[an optimally tuned hybrid with spin-orbit coupling] NaMoO3F (P21/m): calculated bandgap energy = 5.92 eV
[HSE06] tetragonal Cd7Te6Br2 (P-4m2, #115): calculated bandgap energy = 1.64 eV